First-principles data

OH-terminated a-SiO₂, 4.1 OH/nm², etch step (*O)3Si(OH) + H2O(g) → (*O)2Si(OH)2 + *OH (H2O breaking the Si-O back bond), at one SiO₄ unit with initial-state Si–O distances of 1.60, 1.63, 1.64 and 1.64 Å, lateral cell area 1.45 nm² | ωB97M-V//r²SCAN+rVV10 with a CCSD(T) cluster correction (remark: r2SCAN+rVV10 missed its lab check on barriers; a higher saddle may lie on the way; one patch of a glass that a learned potential made; one site of one small amorphous model; the surface is metastable, as it has a lower form) | activation barrier (from the adsorbed state): 1.73 eV | transition-state energy (relative to the separated reactants): 1.16 eV | reverse barrier: 2.01 eV
Si₀.₅Ge₀.₅(100)-(2×1) surface, each dimer atom capped by one H, etch step Cl2(g) → Cl (on a further Ge) + Cl (on a further Si), with the surface's Ge-Si parted (the first reaction of Cl2 near the Ge-Si dimer bond of (*Si)2(*SiH)GeH), 1.22 nm² cell, Ge site starting with one 1.54 Å bond to H and 2.40, 2.41 and 2.44 Å bonds to Si | HSE06-D3(BJ)//r²SCAN+rVV10 (remark: r2SCAN+rVV10 missed its lab check on barriers; another bond may react more easily; one random arrangement of the alloy) | activation barrier (from the adsorbed state): 0.51 eV | transition-state energy (relative to the separated reactants): 0.25 eV | reverse barrier: 3.49 eV | overall barrier (largest rise from any state to a later one): 0.51 eV
clean TiO₂(110) (rutile), etch step *Ti + *OH + HBr(g) → *Ti-Br + H2O(g) (HBr turning OH into H2O; once the site has reacted with 1 HBr), A = 1.15 nm² per surface cell | r²SCAN+rVV10 (remark: not checked against measurements; no saddle was found; sensitive to the slab's thickness) | activation barrier (from the start of the path): 0.00 eV
(100)-oriented HfF₄ surface, ligand transfer F* + SiCl2(CH3)2 → Cl* + SiFCl(CH3)2, which hands Cl to a top Hf atom (originally bonded to 6 F), A = 1.52 nm² per surface cell | RPBE//r²SCAN+rVV10 (remark: r2SCAN+rVV10 missed its lab check on barriers) | activation barrier (from the adsorbed state): 0.87 eV | transition-state energy (relative to the separated reactants): 1.23 eV | reverse barrier (from the adsorbed products): 0.88 eV | overall barrier (largest rise from any state to a later one, desorption included): 1.23 eV
bare Si(001)-(2×1) surface, biaxial strain −1.5%, reaction C (adatom) + Si (top layer) → C (top layer) + Si (adatom) (an adatom's exchange into the top layer), lateral cell area of 2.29 nm² | HSE06-D3(BJ)//r²SCAN+rVV10 (remark: not checked against measurements) | activation barrier: 1.02 eV | reverse barrier: 1.62 eV
Si(001)-2x1:H, reaction SnH4(g) + H* → SnH3* + H2(g) (exchange with a surface group; the molecule's Sn atom gives one of its own H atoms to the leaving group, and takes the surface's) at a surface Si atom, lateral cell area of 2.36 nm² | HSE06-D3(BJ)//r²SCAN+rVV10 (remark: not checked against measurements) | activation barrier (from the adsorbed state): 2.12 eV | transition-state energy (relative to the separated reactants): 1.75 eV | reverse barrier (from the adsorbed products): 2.41 eV | overall barrier (largest rise from any state to a later one, desorption included): 2.12 eV
chlorinated monoclinic HfO2(-111), with 2.3 terminal Cl and 6.9 bridging Cl per nm², reaction Cl* + SiMe3(NMe2) → NMe2* + SiMe3Cl (SiMe3(NMe2) = (dimethylamino)trimethylsilane), 1.31 nm² cell | rev-vdW-DF2//r²SCAN+rVV10 (remark: r2SCAN+rVV10 missed its lab check on barriers; includes the strain of a crowded layer) | activation barrier (from the adsorbed state): 2.77 eV | transition-state energy (relative to the separated reactants): 2.31 eV
bare β-Si3N4(0001), reaction HfCl3* → HfCl2* + Cl* (further dissociation; following HfCl4 → HfCl3* + Cl*; the grafted Hf is bonded to three N of the surface), 1.50 nm² cell | rev-vdW-DF2//r²SCAN+rVV10 (remark: not checked against measurements) | activation barrier: 0.71 eV | reverse barrier: 0.22 eV
otherwise hydrogen-terminated Ge(110) surface, reaction SnH3* → SnH* + H2(g) (elimination from an adsorbed fragment; the group's H leaves with one of its own H atoms) at two bonded surface atoms (Ge-SnH3 and Ge-H), lateral cell area of 1.36 nm² | ωB97M-V//r²SCAN+rVV10 with a CCSD(T) cluster correction (remark: not checked against measurements; a higher saddle may lie on the way; the surface rearranged as it relaxed) | activation barrier: 1.61 eV | reverse barrier (from the adsorbed products): 1.12 eV
porous organosilicate glass (SiCOH) with a CH3:Si ratio of 2:3 (Si₂₇C₁₈O₄₅H₅₄ model), reaction Si-CH3 + HF → Si-F + CH4 of one molecule with one Si-CH3 bond, at the bond with the most stable TS found | r²SCAN on r²SCAN+rVV10 geometries (remark: barely checked against measurements; the glass is a bond-switching model; probably about 0.2 eV too low, to judge by coupled cluster on molecules) | activation barrier (from the molecule's lowest state beside the bond): 1.76 eV
AlN(0001) with every outermost Al atom capped, 75% by NH₂ and 25% by NH₃, reaction N-H* + MoO2Br2 → N-MoO2Br* + HBr, slab cell with a surface area of 1.00 nm² | HSE06-D3(BJ)//r²SCAN+rVV10 (remark: r2SCAN+rVV10 missed its lab check on barriers; includes a surface proton's move; the polar slab has an unscreened field) | activation barrier (from the adsorbed state): 0.72 eV
Al₂SiO₅ (amorphous), reaction Si-O + H2O → Si-OH + H-O of one molecule with one Si-O bond, attack on Si with 4 O ligands, at one bond of length 1.57 Å selected for a low TS, leaving O attached to 1 Si and 1 Al at 147° relative to the bond | rev-vdW-DF2 on r²SCAN+rVV10 geometries (remark: barely checked against measurements; a learned potential made the glass; other bonds change too; probably about 0.2 eV too low, to judge by coupled cluster on molecules; the search is unsure in glasses with a metal; includes the molecule's move from another atom, where it may react more easily; the attacked bond doesn't fully break) | activation barrier (from the molecule's lowest state beside the bond): 0.62 eV
amorphous Al₂O₃ film surface with an areal OH density of 7.2/nm², reaction C4H10O3P* + H* → BuPO3H2 at a full inhibitor layer of butylphosphonic acid (bound by BuPO3H2 + OH* → PC4H10O3* + H2O; 5.4 per nm²), slab cell with a surface area of 1.11 nm² | r²SCAN+rVV10 (remark: this method missed its lab check on layers' densities and losses; a higher saddle may lie on the way; one patch of a glass that a learned potential made; the slab has a lower form) | activation barrier: 1.22 eV
clean Co(0001), reaction Ru(C6H6)(chd) → Ru(chd)* + C6H6* (Ru(C6H6)(chd) = (benzene)(1,3-cyclohexadiene)ruthenium), slab cell with a surface area of 0.84 nm² | rev-vdW-DF2//r²SCAN+rVV10 (remark: r2SCAN+rVV10 missed its lab check on barriers; a higher saddle may lie on the way; crowded by its periodic images; the adsorbed molecule has a nearly broken bond; the saddle may be that of another motion) | activation barrier (from the adsorbed state): 0.56 eV
clean Mo(110), reaction [C6H5N]H* + InMe3 → [C6H5N]InMe2* + CH4 (InMe3 = trimethylindium) at a full inhibitor layer of aniline (bound by aniline → C6H6N* + ½ H2; 2.6 per nm²), slab cell with a surface area of 1.54 nm² | rev-vdW-DF2//r²SCAN+rVV10 (remark: not checked against measurements; its electronic state is in doubt) | activation barrier (from the adsorbed state): 1.45 eV
amorphous WO3 with 4.1 OH per nm² (a model of tungsten's native oxide), reaction C2H5O* + H* → EtOH at a full inhibitor layer of ethanol (bound by EtOH + OH* → C2H5O* + H2O; 3.4 per nm²), 1.46 nm² cell | rev-vdW-DF2//r²SCAN+rVV10 (remark: r2SCAN+rVV10 missed its lab check on layers' densities and losses; may be too low, as electrons probably enter the slab's coarsely sampled conduction band; one patch of a glass that a learned potential made) | activation barrier: 0.23 eV | reaction energy (to the adsorbed products): 0.18 eV | reaction energy (to the separated products): 1.94 eV | desorption energy of the gaseous product: 1.76 eV
H-terminated Si₀.₇₅Ge₀.₂₅(001)-(2×1) apart from the reaction site, pseudomorphically strained to Si (−1.0%), reaction Ge2H6(g) → GeH3* + GeH3* (dissociative adsorption; GeH3 goes to the Ge atom and GeH3 to the Si atom) at the two atoms of one dimer (bare Si and bare Ge), lateral cell area of 2.36 nm² | RPBE//r²SCAN+rVV10 (remark: r2SCAN+rVV10 missed its lab check on barriers; one random arrangement of the alloy) | activation barrier (from the adsorbed state): 0.62 eV | transition-state energy (relative to the separated reactants): 0.82 eV | overall barrier (largest rise from any state to a later one): 0.82 eV
clean Cu(111), reaction PhPO3H2 → C6H6O3P* + H* (by O-H scission; PhPO3H2 = phenylphosphonic acid), slab cell with a surface area of 0.88 nm² | optB88-vdW//r²SCAN+rVV10 (remark: r2SCAN+rVV10 missed its lab check on barriers) | activation barrier (from the adsorbed state): 0.60 eV | transition-state energy (relative to the separated reactants): -0.62 eV
bare W(110), reaction acetone → C3H5O* + H* (by C-H scission), 1.13 nm² cell | optB88-vdW//r²SCAN+rVV10 (remark: r2SCAN+rVV10 missed its lab check on barriers; the adsorbed molecule has a nearly broken bond) | activation barrier (from the adsorbed state): 0.58 eV
Si₄₀O₄₀N₁₈C₁₀H₁₄ model of amorphous SiOCN with 11 at.% hydrogen, reaction Si-N + NH3 → Si-NH2 + H-N of one molecule with one Si-N bond, one scissile bond (1.8 Å, chosen for a low TS), attacked Si center bonded to 1 O, 2 N and 1 C, leaving-group N to 3 Si at 111° and 131° to the scissile bond | rev-vdW-DF2 on r²SCAN+rVV10 geometries (remark: barely checked against measurements; the glass is a bond-switching model; other bonds change too; probably about 0.2 eV too low, to judge by coupled cluster on molecules; includes the molecule's move from another atom, where it may react more easily) | activation barrier (from the molecule's lowest state beside the bond): 0.76 eV